At the LDA on r²SCAN+rVV10 geometries level, a shorted capacitor of polar (Pca21) Hf0.5Zr0.5O2 (001) between W(110) electrodes (8 cation planes thick, ordered alloy, bcc W strained to fit the film, abrupt single-domain model, polarization counted from cubic fluorite, with 1/6 O added for each outermost cation at its top interface, polarized toward the top interface) (remark: not checked against measurements) shows a shift of the top interface's electron barrier from the stoichiometric interface's of -0.01 eV.